Calculations on N in place of one Sc atom 2.6 Å below the Sc-terminated ScSi(010) surface (axes c < a < b, N relaxes off the site) with rev-vdW-DF2 (remark: this method missed its lab check on pure metals; reference state: run without spin, though it may be magnetic; reference state: metastable, as the impurity lies lower away from the site) yield a seg. energy (ref. like site at depth 4.8 Å, negative favors this site) of -0.29 eV.
With RPBE on rescaled rev-vdW-DF2 geometries, we obtain for S_Ti defect at a depth of 1.0 Å in Si-terminated C49-TiSi2(021) (axes a < c < b, S relaxes off the site) (remark: the same calculation in rev-vdW-DF2 missed its lab check on pure metals; the real surface would probably be partly covered by its own adatoms; metastable, as the impurity lies lower away from the site; reference state: metastable, as a structure with a displaced host atom lies lower) a seg. energy (ref. like site at depth 4.5 Å, negative favors this site) of -2.04 eV.
Calculations on titanium replacing one cobalt atom in the outermost layer of the (110) surface of CoSi2 terminated by cobalt and silicon with r²SCAN+rVV10 on rescaled rev-vdW-DF2 geometries (remark: the same calculation in rev-vdW-DF2 missed its lab check on pure metals; reference state: metastable, as the impurity lies lower away from the site) yield a seg. energy (ref. like site at depth 3.8 Å, negative favors this site) of -1.87 eV.
Calculations on a vacant titanium site at a basal (0001) fault of type I2 in hexagonal Ti (titanium) (#194) with RPBE on r²SCAN geometries (remark: not checked against measurements) yield an E_seg at the site nearest the fault plane, negative for binding of -0.018 eV and a minimum segregation energy among sites near the fault, negative if attractive of -0.041 eV.
Calculations on S_Au at the (111) intrinsic stacking fault in cubic Au (gold) (#225) with r²SCAN (VASP) (remark: not checked against measurements; a lower structure may be missing) yield an E_seg at the site nearest the fault plane, negative for binding of -0.128 eV.
With r²SCAN+rVV10 on rescaled rev-vdW-DF2 geometries, we obtain for the Ti5Si3(0001) slab with one In atom substituted at the Si site 2.6 Å below its Si/Ti-terminated surface (remark: the same calculation in rev-vdW-DF2 missed its lab check on pure metals; the slab may have a lower magnetic state; reference state: run without spin, though it may be magnetic) a seg. energy (ref. like site at depth 5.1 Å, negative favors this site) of -0.09 eV.
With RPBE on r²SCAN geometries, we obtain for Sc substituting for Nb at the unstable stacking fault for 1/2[1-11] slip on (110) in cubic Nb (niobium) (#229) (remark: not checked against measurements) an E_seg at the site nearest the fault plane, negative for binding of -0.269 eV.
With RPBE on rescaled rev-vdW-DF2 geometries, we obtain for a single Ir_Al defect 2.9 Å beneath the Al-terminated NiAl(100) surface (remark: the same calculation in rev-vdW-DF2 missed its lab check on pure metals) a seg. energy (ref. like site at depth 5.7 Å, negative favors this site) of -0.69 eV.
With PBEsol on rescaled r²SCAN geometries (VASP), we obtain for Se on Si's site at the intrinsic stacking fault on (111) in SiC (F-43m) (charge 0) (remark: not checked against measurements; the charge may not stay on the guest; a lower structure may be missing) an E_seg at the site nearest the fault plane, negative for binding of 0.266 eV.
With PBEsol on r²SCAN geometries, we obtain for Te substituting for Ru at the (10-11) coherent twin boundary in hexagonal Ru (ruthenium) (#194) (remark: not checked against measurements) an E_seg at the tighter in-plane site of the fault, negative for binding of -0.475 eV.
With PBEsol on rescaled r²SCAN geometries (VASP), we obtain for C interstitial at the (111) coherent twin boundary in cubic Ag (silver) (#225) (remark: not checked against measurements) an E_seg at the most favorable fault site, negative for attraction to the fault of -0.105 eV.
With PBEsol on rescaled r²SCAN geometries (VASP), we obtain for Hg on Cd's site at the I2 stacking fault on (0001) in CdSe (P63mc) (charge 0) (remark: not checked against measurements) an E_seg at the site nearest the fault plane, negative for binding of -0.009 eV.
Calculations on the TiN(100) surface with one Ti atom 0.2 Å below it replaced by Si with rev-vdW-DF2 (remark: this method missed its lab check on pure metals; reference state: run without spin, though it may be magnetic) yield a seg. energy (ref. like site at depth 4.2 Å, negative favors this site) of -0.29 eV.
With r²SCAN+rVV10 on rescaled rev-vdW-DF2 geometries, we obtain for a single Zr-for-Si substitution 0.6 Å under the mixed Co–Si termination of CoSi(100) (remark: the same calculation in rev-vdW-DF2 missed its lab check on pure metals; the slab may have a lower magnetic state) a seg. energy (ref. like site at depth 4.4 Å, negative favors this site) of -1.31 eV.
Calculations on Fe_Zr at the (111) CTB with a cation twin plane in cubic ZrN (zirconium nitride) (#225) with r2SCAN (remark: not checked against measurements; the reference site may not be converged) yield an E_seg at the site nearest the fault plane, negative for binding of 0.509 eV, a minimum segregation energy among sites near the fault, negative if attractive of 0.077 eV and a change in fault energy per 1% of sites, estimated for a dilute random solid solution of 9.2 mJ/m².
With PBEsol on r²SCAN geometries, we obtain for Mg substituting for Pt at the unstable stacking fault for 1/6[11-2] slip on (111) in cubic Pt (platinum) (#225) (remark: not checked against measurements) an E_seg at the site nearest the fault plane, negative for binding of -0.025 eV and a minimum segregation energy among sites near the fault, negative if attractive of -0.074 eV.
Calculations on Bi substituting for Re at the I2 intrinsic stacking fault on (0001) in hexagonal Re (rhenium) (#194) with r2SCAN (remark: not checked against measurements; the reference site may not be converged) yield an E_seg at the site nearest the fault plane, negative for binding of -0.139 eV.
With r²SCAN (VASP), we obtain for Ta substituting for Al at the (111) coherent twin boundary in cubic Al3Sc (scandium trialuminide) (#221) (a mirror twin) (remark: not checked against measurements) an E_seg at the site nearest the fault plane, negative for binding of -0.009 eV, a minimum segregation energy among sites near the fault, negative if attractive of -0.082 eV and a change in the fault energy per 1% of sites (of the Al sites, estimated for a dilute random solution) of -4.6 mJ/m².
Calculations on H in place of one Ni atom in the top plane of the Ni-terminated δ-Ni2Si(100) surface (axes b < a < c, H sits at the side of the vacancy, whose formation is included) with r²SCAN+rVV10 on rescaled rev-vdW-DF2 geometries (remark: the same calculation in rev-vdW-DF2 missed its lab check on pure metals) yield a seg. energy (ref. like site at depth 4.4 Å, negative favors this site) of -1.59 eV.